binary-encounter-Bethe (BEB) theory on G0W0 levels//ωB97X-D3(BJ) gives gaseous CdF (name: cadmium monofluoride) (remark: not checked against measurements) a total electron impact ionisation cross-section at 10 eV of 0.106 Å², a total electron impact ionisation cross-section at 12 eV of 0.306 Å², a total electron impact ionisation cross-section at 15 eV of 0.918 Å², a total electron impact ionisation cross-section at 20 eV of 1.90 Å², a total electron impact ionisation cross-section at 30 eV of 3.66 Å² and a total electron impact ionisation cross-section at 50 eV of 5.32 Å².